DFT results

Rb3O4F (I4/mmm) by GGA-PBEsol -> elastic tensor component C33 48.10 GPa, elastic tensor component C44 5.15 GPa, Poisson's ratio (Hill) 0.311, longitudinal wave velocity of the polycrystalline aggregate 3.252 km s⁻¹, shear sound speed (polycrystalline) 1.702 km s⁻¹, ΘD (elastic) 209.4 K
Zn6MgSe5Te2 (R3m, #160), point defect Fe_Zn (site 2 of 6), 1 in 18 by HSE06 hybrid DFT -> calculated largest energy gap near the Fermi level 1.087 eV, calculated E_LUMO − E_HOMO 1.087 eV, total magnetic moment per cell 4 μ_B, maximum local spin moment 3.570 μ_B
Ag2Pd3Sn (C2/m), (010) surface, 8.3 Å film by PET-OMAD-S (machine-learned potential) -> surface energy 1.31 J m-2
InHf2B2 (Cmmm, #65) by r2SCAN meta-GGA -> average DOS within approximately ±0.2 eV of the Fermi level 0.284 states/eV per atom
Bi4PdRh (P4/mmm, #123), point defect Cd_Bi, 1 in 16 by HSE06 hybrid DFT -> average DOS within approximately ±0.4 eV of the Fermi level 0.408 states/eV per atom
famatinite-type Cu3SbSe4 by r2SCAN+D3(BJ)-ATM -> average DOS within approximately ±0.4 eV of the Fermi level 0.316 states/eV per atom
FeCoNi6B4 (Amm2) by GGA-PBEsol -> crystal density 8.316 g cm⁻³, mean nearest-neighbor separation 2.101 Å, lattice parameter a 4.182 Å, cell parameter along the b axis 6.985 Å, c-axis lattice parameter 6.974 Å, average bond length from Co to its 15 closest atoms 2.439 Å
(100)-oriented AuPd3 surface (I4/mmm, #139), 9.8 Å film by GGA-PBEsol -> electron work function 5.28 eV